[r2SCAN+rVV10] monoclinic PuB2O6 (space group C2/c, #15): density = 5.39 g/cm³, energy above competing phases = -7 meV/atom, cohesive energy = 6.38 eV/atom
[r2SCAN meta-GGA] monoclinic Ca2HfZrO6 (space group P21/c, #14), neutral Vac_{O} defect: change of the net moment by a vacancy = 0.00 μB
[r2SCAN meta-GGA] hexagonal KPt3Ga2 (space group P6/mmm, #191), (30-31) surface: surface energy = 1.11 J/m2
[r2SCAN meta-GGA] trigonal LaAu3O6 (space group P-3m1, #164): calculated band gap = 1.70 eV
[r2SCAN meta-GGA] CaGe2O5 (space group Pbam), (201) surface: surface energy = 1.08 J/m2
[r2SCAN+rVV10] orthorhombic Al3PSe3 (space group Pmm2, #25): density = 3.54 g/cm³, energy above competing phases = 10 meV/atom, cohesive energy = 4.18 eV/atom
[r2SCAN+rVV10] orthorhombic K4Zn4H6Te3 (space group Cmc21, #36), neutral Vac_{Zn} defect: change of the net moment by a vacancy = 0.00 μB
[r2SCAN meta-GGA] Li3CuHgZnSnSiS8 (space group P1): bulk modulus = 49 GPa
[HSE06 hybrid DFT] rock-salt BaO: formation energy = -2.56 eV/atom; vs lab value: formation enthalpy = -553.5 kJ/mol
[the study of adsorption in HSE06 (starting from r2SCAN's structures)] chalcopyrite CdSiAs2 (space group I-42d), (110) surface: adsorption energy of O by HSE06 = 0.24 eV, adsorption energy of S by HSE06 = -0.20 eV, adsorption energy of O less that of S by HSE06 = 0.44 eV
[HSE06 hybrid DFT] Zr3Pt2CuInSn2 (space group Imm2): calculated least direct gap = 1.01 eV, calculated band gap with spin-orbit coupling = 0.60 eV
[r2SCAN+rVV10] orthorhombic PtAgAu4 (space group Cmcm, #63): formation energy = 0.00 eV/atom
[r2SCAN+U] triclinic Ca2Ti5O9 (space group P1, #1): largest atomic moment = 1.06 μB, magnetisation = 0.00 T, lead of parallel spins over the best other order = -111 meV per magnetic atom
[r2SCAN+rVV10] trigonal Bi10MnTe7 (space group P3m1, #156) (remark: the magnetic order is undecided): net magnetic moment = 0.28 μB/atom
[r2SCAN meta-GGA] orthorhombic KBa7Ni9Ru3Zn4GeAs15 (space group Pmm2, #25): largest atomic moment = 0.34 μB, size of the spin polarisation at Fermi level = 2 %
[the study of adsorption in HSE06+D4 (starting from r2SCAN's structures)] monoclinic FeGa3O6 (space group P21/m, #11), (100) surface, slab: large: adsorption energy of OOH by HSE06+D4 = 4.32 eV, adsorption energy of H2O by HSE06+D4 = -0.66 eV, adsorption energy of OOH less that of H2O by HSE06+D4 = 4.99 eV
[HSE06 hybrid DFT] orthorhombic Cd2Zn4(NH2)3F9 (space group Pmn21, #31): calculated least direct gap = 4.63 eV, calculated band gap with spin-orbit coupling = 4.63 eV, density = 3.84 g/cm³, energy above competing phases = 25 meV/atom
[r2SCAN+rVV10] rhombohedral RbDyS2 (space group R-3m, #166), (10-17) surface: surface energy = 0.59 J/m2
[r2SCAN meta-GGA] NiAs-type PtSb (space group P63/mmc, #194), (11-20) surface: surface energy = 0.69 J/m2
[B3LYP] NiCd7Si8As12P4 (space group P1): largest atomic moment = 1.35 μB, magnetisation = 0.00 T
[r2SCAN meta-GGA] monoclinic La2PtGe (space group P21/m, #11), (20-1) surface: surface energy = 0.90 J/m2
[HSE06 hybrid DFT] K2SbAsF10 (space group P1): calculated band gap = 5.00 eV
[HSE06 hybrid DFT] LaBO3 (space group C2/c): calculated least direct gap = 6.73 eV
[r2SCAN meta-GGA] tetragonal Gd2Bi4O9 (space group I4/m, #87) (remark: the magnetic order is undecided): largest atomic moment = 6.86 μB, magnetisation = 0.00 T, lead of parallel spins over the best other order = -2 meV per magnetic atom